## non-crystalline In-Zn oxide of metal composition In:Zn = 1:1, O atom (bonded to 2 In and 2 Zn; 2.99 Å from the defect) at an O vacancy holding one H (charge +1; as H on metal; the missing O was bonded to 2 In and 2 Zn; nearest metals Zn at 1.9 Å, In at 2.1 Å, Zn at 2.6 Å, In at 3.0 Å and In at 3.6 Å)
HSE06 on r2SCAN geometries results
remark: such values missed their lab check; a learned potential made the glass
¹⁷O NMR quadrupolar coupling parameter C_Q: 1.97 MHz

## wurtzite ZnO doped with Sc (12.5% of cation sites), charge-compensated by cation vacancies (6.25% of cation sites), unstressed, disorder represented by a single Zn₃₉Sc₆O₄₈ quasirandom cell
HSE06 results
remark: not checked against measurements
thickness-extensional coupling factor squared, k_t²: 12.9 %

## amorphous In-Ga oxide (In:Ga = 2:1), O atom (bonded to 2 In and 1 Ga; 2.49 Å from the defect) at interstitial H (charge -1; as H on metal; nearest metals In at 1.8 Å, In at 2.0 Å, In at 2.1 Å, Ga at 3.2 Å and In at 3.5 Å)
r²SCAN results
remark: such values missed their lab check; a learned potential made the glass; usually not the lowest form at this charge
¹⁷O NMR quadrupolar coupling parameter C_Q: 4.14 MHz
EFG asymmetry parameter η: 0.81

## the aqueous conversion of [NbO(C2H3O2)(OH)2(H2O)2] (distorted octahedral, singlet, ligand bound by 1 carboxyl O) to [NbO(C2H3O2)(OH)2(H2O)] (octahedral, singlet, ligand bound by 2 carboxyl O), balanced by liquid water; ligand, in any protonation state: acetate
LC-ωPBE-D3(BJ)/SMD//B3LYP-D4 with no outer waters results
remark: not checked against measurements
change in standard Gibbs free energy at 25 °C: -7.3 kJ/mol